{"compound": "TiAl3-type Pd3In", "space_group": "I4/mmm", "system": "Pt substituting for In, 1 in 8", "method": "r²SCAN+rVV10", "density of states within about 0.4 eV of the Fermi level [states/eV per atom]": 0.691}
{"compound": "RhNiAl2", "space_group": "P4/mmm", "system": "Pt substituting for Rh (next to 8 Al and 6 Ni), 8.33% Pt", "method": "GGA-PBEsol", "density of states within about 0.4 eV of the Fermi level [states/eV per atom]": 0.494}
{"compound": "tetragonal dititanium carbide (Ti2C)", "space_group": "I41/amd", "system": "substitutional Ta on the Ti site, 1 in 16", "method": "LDA", "density of states within about 0.4 eV of the Fermi level [states/eV per atom]": 0.549}
{"compound": "TiTaW14", "space_group": "Cmmm", "method": "v2-sregTM", "density of states within about 0.4 eV of the Fermi level [states/eV per atom]": 0.409}